Computed values

## slab model of the orthorhombic Pca21 Hf0.5Zr0.5O2 (101) surface (free-standing, 8 cation layers), polar axis [001], Hf planes alternating with Zr planes, O → 2 F substitution at a coverage of 3 per 37 Å² on each surface
r2SCAN+rVV10 results
remark: not checked against measurements
mean bond length of O bound to 3 cations (at the polarization's positive face): 2.10 Å
mean Bader charge of O bound to 3 cations (at the polarization's positive face): -1.28 e

## cubic-derived (Fm-3m) HfO2 (111) film with 5 layers of metal ions and vacuum on both sides, at -3% biaxial strain, bare, held to its symmetry
r2SCAN+rVV10 results
remark: not checked against measurements; keeps its phase only while its symmetry is held
mean bond length of O bound to 3 cations (at the surface): 2.17 Å
mean Bader charge of O bound to 3 cations (at the surface): -1.34 e
mean bond length of O bound to 4 cations (at the surface): 2.16 Å
mean Bader charge of O bound to 4 cations (at the surface): -1.35 e

## slab model of the orthorhombic Pca21 ZrO2 (111) surface (free-standing, 4 cation layers), polar axis [001], coverage of 4 H2O per 46 Å² on each face, with 1 H⁺ per 46 Å² shifted from the positive face to the negative face
r2SCAN+rVV10 results
remark: not checked against measurements
mean bond length of O bound to 3 cations (at the polarization's positive face): 2.14 Å
mean Bader charge of O bound to 3 cations (at the polarization's positive face): -1.31 e
mean bond length of O bound to 4 cations (at the polarization's positive face): 2.20 Å
mean Bader charge of O bound to 4 cations (at the polarization's positive face): -1.34 e
mean bond length of OH bound to 1 cation (at the polarization's positive face): 2.12 Å
mean Bader charge of OH bound to 1 cation (at the polarization's positive face): -0.70 e